Simulation summary

formula, symmetry, method, result, measured
sodium magnesium indium selenide NaMg2InSe4, R-3m, hybrid DFT (HSE06), calculated least direct gap 2.49 eV, -
MgAs4, P41212, DFT (r2SCAN), density 4.58 g/cm³; cohesive energy 2.94 eV/atom, density = 4.62 g/cm³